We ran DFT-PBEsol on Hf2TiN3 in Immm and found that its V/N is 10.7 Å3/atom.
When SnZrPb2O6 in Pmm2 is calculated with MACE-MPA-0 (machine-learned potential), the V/N is 14.7 Å3/atom.
We ran DFT-PBE on In3AlGaN2As3 in Cm and found that its V/N is 20.8 Å3/atom.
When NiCoSi4 in P4/mmm is calculated with DFT-r2SCAN, the V/N is 12.6 Å3/atom.